Simulation summary

We ran the study of doping limits (r²SCAN+rVV10, against HSE06's band edges) on HfOI<sub>2</sub> [Immm, no. 71] and found that its n-type doping limit (E<sub>CBM</sub> − E<sub>F</sub>) is -0.19 eV. When ZnBi<sub>2</sub>O<sub>5</sub> [Pbca, no. 61] is calculated with the study of doping limits (r²SCAN, against HSE06's band edges), the n-type doping limit (E<sub>CBM</sub> − E<sub>F</sub>) is -0.57 eV and the p-type doping limit relative to the valence band maximum is 0.59 eV. We ran the study of doping limits (r²SCAN, against HSE06's band edges) on LiSiSe<sub>2</sub> [P-1, no. 2] and found that its n-type doping limit (E<sub>CBM</sub> − E<sub>F</sub>) is 0.74 eV. We ran the study of doping limits (r²SCAN, against HSE06's band edges) on Bi<sub>15</sub>YO<sub>24</sub> [Pm, no. 6] and found that its n-type doping limit (E<sub>CBM</sub> − E<sub>F</sub>) is 0.53 eV. When Cs2PtTe2 [Immm] is calculated with the study of doping limits (r²SCAN+rVV10, against HSE06's band edges), the n-type doping limit (E<sub>CBM</sub> − E<sub>F</sub>) is 0.08 eV. We ran the study of doping limits (r²SCAN, against HSE06's band edges) on ordered Cd<sub>0.5</sub>Zn<sub>0.5</sub>GeAs<sub>2</sub> [I-4, no. 82] and found that its n-type doping limit (E<sub>CBM</sub> − E<sub>F</sub>) is -0.24 eV, its p-type doping limit relative to the valence band maximum is -0.11 eV and its lower of the n-type and p-type doping limits is -0.24 eV. When SnSr<sub>3</sub>O [P6<sub>3</sub>/mmc, no. 194] is calculated with the study of doping limits (r²SCAN+rVV10, against HSE06's band edges), the n-type doping limit (E<sub>CBM</sub> − E<sub>F</sub>) is -0.27 eV and the p-type doping limit relative to the valence band maximum is -1.06 eV. We ran the study of doping limits (r²SCAN, against HSE06's band edges) on Hf<sub>2</sub>Cu<sub>3</sub>NaO<sub>6</sub> [C2/m, no. 12] and found that its n-type doping limit (E<sub>CBM</sub> − E<sub>F</sub>) is 1.85 eV. We ran the study of doping limits (r²SCAN, against HSE06's band edges) on Cu3AsS4 [Pmn21] and found that its n-type doping limit (E<sub>CBM</sub> − E<sub>F</sub>) is 0.34 eV and its p-type doping limit relative to the valence band maximum is -1.13 eV. When ordered GaSb<sub>0.5</sub>P<sub>0.5</sub> [I-42d, no. 122] is calculated with the study of doping limits (r²SCAN, against HSE06's band edges), the n-type doping limit (E<sub>CBM</sub> − E<sub>F</sub>) is 0.08 eV and the p-type doping limit relative to the valence band maximum is -0.76 eV. When Bi24V2O41 [P222] is calculated with the study of doping limits (r²SCAN, against HSE06's band edges), the n-type doping limit (E<sub>CBM</sub> − E<sub>F</sub>) is 0.59 eV and the p-type doping limit relative to the valence band maximum is 1.68 eV. We ran the study of doping limits (r²SCAN+rVV10, against HSE06's band edges) on C<sub>3</sub>H<sub>3</sub>N<sub>3</sub>S<sub>3</sub> [P-1, no. 2] and found that its n-type doping limit (E<sub>CBM</sub> − E<sub>F</sub>) is 0.51 eV and its p-type doping limit relative to the valence band maximum is 0.37 eV. We ran the study of doping limits (r²SCAN, against HSE06's band edges) on ordered CuGa<sub>1.5</sub>Al<sub>1.5</sub>Te<sub>0.5</sub>S<sub>4.5</sub> [P1, no. 1] and found that its n-type doping limit (E<sub>CBM</sub> − E<sub>F</sub>) is 0.90 eV, its p-type doping limit relative to the valence band maximum is 1.14 eV and its lower of the n-type and p-type doping limits is 0.90 eV. We ran the study of doping limits (r²SCAN, against HSE06's band edges) on ordered Ba<sub>0.5</sub>Ca<sub>0.5</sub>O<sub>2</sub> [C2/m, no. 12] and found that its n-type doping limit (E<sub>CBM</sub> − E<sub>F</sub>) is 2.70 eV. We ran the study of doping limits (r²SCAN, against HSE06's band edges) on Ag<sub>2</sub>SiF<sub>6</sub> [C2/m, no. 12] and found that its n-type doping limit (E<sub>CBM</sub> − E<sub>F</sub>) is 1.65 eV. We ran the study of doping limits (r²SCAN, against HSE06's band edges) on CuGe<sub>12</sub>Si<sub>16</sub>P<sub>3</sub> [P1, no. 1] and found that its n-type doping limit (E<sub>CBM</sub> − E<sub>F</sub>) is 1.09 eV, its p-type doping limit relative to the valence band maximum is 0.38 eV and its lower of the n-type and p-type doping limits is 0.38 eV.